Calculated properties

Crystal; Space group; Theory; Result
NdClF2; Cmcm; r2SCAN; volume per atom 17.5 Å3/atom
TaNbPt2Ga2; Pm; HSE06; theoretical band gap 1.26 eV